At the PBE level, an atomically thin sheet of ZrSnSe2S2 shows a calculated band gap of 0.00 eV.